Computed values

r²SCAN+D3(BJ) run on β-GaSe, at 2 GPa finished: change in volume = -5.234 %
DFT-r2SCAN run on In2Al3P2Sb3 (space group R3m), at 0.5 GPa finished: change in volume = -0.842 %
DFT-r2SCAN run on L10 PtFe, at 12 GPa finished: change in volume = -4.779 %
DFT-r2SCAN run on Cs2TlVSe4 (space group I-42m), at 2 GPa finished: change in volume = -9.144 %
DFT-r2SCAN run on SnCoCuAu (space group P3m1), at 15 GPa finished: change in volume = -9.662 %
DFT-r2SCAN run on CoTiSi (space group P4/nmm), at 10 GPa finished: change in volume = -4.789 %
DFT-r2SCAN run on GeSi5 (space group P3m1), at 0.5 GPa finished: change in volume = -0.528 %
HSE06+D3 run on SiBr3 (space group R-3), at 3 GPa finished: change in volume = -22.42 %
DFT-r2SCAN run on AlNiRuNb (space group I-4m2), at 6 GPa finished: change in volume = -2.614 %
DFT-r2SCAN run on Al2GaN3 (space group I-4m2), at 6 GPa finished: change in volume = -2.718 %
DFT-r2SCAN run on CuRh5 (space group P4/mmm), at 8 GPa finished: change in volume = -2.887 %
r²SCAN+rVV10 run on WZrS2Te2 (space group P3m1), at 2 GPa finished: change in volume = -4.579 %
DFT-r2SCAN run on Ca3La2 (space group R-3m), at 6 GPa finished: change in volume = -19.45 %
DFT-r2SCAN run on InAl2N3 (space group P-3m1), at 9 GPa finished: change in volume = -3.419 %
DFT-r2SCAN run on Sn6STe5 (space group P-3m1), at 3 GPa finished: change in volume = -5.712 %
r²SCAN+D3(BJ) run on 1T-HfSe2 (space group P-3m1), at 3 GPa finished: change in volume = -7.066 %